Calculated properties

At the DFT (r2SCAN) level, hexagonal CaZn$_{3}$Al$_{2}$ in P6/mmm shows a bare conduction-electron plasma energy E$_{p}$ of 5.49 eV, a lowest unscreened intraband plasma energy over electric-field directions of 5.28 eV, an energy of the lowest-lying plasmon of 12.43 eV, a quasi-static Q$_{LSPR}$ (−ε$_{1}$/ε$_{2}$) at 633 nm of 0.25, a solar absorptance of an opaque sample of 31 % and a daylight transmission at 10 nm thickness of 13 %.